PET-MAD-S 1.6+D3(BJ) (machine-learned potential) gives a sheet of CdCl2 (space group R-3m) (5 layers) a cleavage energy of 0.2 J/m².
PBEsol gives tetragonal AlGaB<sub>2</sub>P<sub>4</sub> (space group P-42m) (remark: doubtful: the cell and its end members may not have kept one structure) a ΔH<sub>mix</sub> relative to AlGa<sub>3</sub>P<sub>4</sub> (P-43m) and AlB<sub>3</sub>P<sub>4</sub> (P-43m) of 65.62 meV/atom.
PBEsol gives v<sub>O</sub><sup>×</sup> in monoclinic BaTa<sub>3</sub>O<sub>6</sub> (space group Cm) (30-atom cell, chemical potentials of the pure elements) a formation energy of 5.5 eV.
rSCAN predicts that orthorhombic SnSi<sub>2</sub>O<sub>6</sub> (space group C222) (remark: doubtful: it includes the strain energy of another functional's geometry) has an E<sub>form</sub> of -2.5 eV atom⁻¹.
MACE-MPA-0 (machine-learned potential) predicts that orthorhombic HfZrTi<sub>2</sub>O<sub>8</sub> (space group C222) has an E<sub>form</sub> of -3.4 eV atom⁻¹.
r²SCAN gives Be<sub>Si</sub><sup>×</sup> in trigonal Be<sub>2</sub>YNbSi<sub>2</sub> (space group P-3m1) (24-atom cell, chemical potentials of the pure elements) a formation energy of 1.1 eV.
PBE gives tetragonal KNaCu<sub>2</sub>Mo<sub>2</sub>N<sub>4</sub> (space group P-42m) a theoretical density of 4.526 g/cm³, an average nearest-neighbor distance of 2.186 angstrom, an average bond length from K to its 6 closest atoms of 2.855 angstrom and an average bond length from Na to its 6 closest atoms of 2.840 angstrom.
SevenNet-0+D3(BJ) (machine-learned potential) predicts that Pb2HfTiO6 (space group P4/mmm) has a volume of 13 Å³ per atom.
PET-OMat-S (machine-learned potential) gives the monoclinic HfTi(100) surface (space group C2) (6.6 Å thick film) a surface energy σ of 1.8 J/m².
HSE06 gives v<sub>Al</sub><sup>×</sup> (next to 2 As and 2 Sb) in triclinic Al<sub>5</sub>PSbAs<sub>3</sub> (space group P1) (30-atom supercell) (remark: doubtful) a net spin magnetic moment per cell of 1 μ_B.
r²SCAN gives orthorhombic Ag<sub>3</sub>Zn<sub>3</sub>CdSn (space group Pmm2) a DOS near E<sub>F</sub> (about ±0.4 eV) of 0.283 states/eV per atom.
PBEsol gives I<sub>Te</sub> in alpha-germanium monotelluride (space group R3m) (sublattice concentration 1/16) a length of lattice vector a of 4.152 angstrom, a lattice parameter c of 10.47 angstrom, an average distance from the dopant site to its 6 nearest neighbors of 3.079 angstrom and a relative variation of the volume per atom of 0.088 %.